1. amorphous InGaZnO4 (cooled at 270 K/ps), Ga atom (with a share of the trapped electrons; neighbours O at 1.85, 1.92 and 1.96 Å; nearest metal In at 2.76 Å; 1.69 Å from the defect) at an O vacancy (charge 0; the missing O was bonded to 1 In, 1 Ga and 2 Zn; nearest metals Ga at 1.7 Å, In at 1.8 Å, Zn at 2.5 Å, Zn at 2.6 Å and Ga at 3.4 Å): r2SCAN ΔSCF (remark: not checked against measurements; a learned potential made the glass) core-level Ga 2p binding-energy shift (relative to its element's mean in the defect-free film) -0.46 eV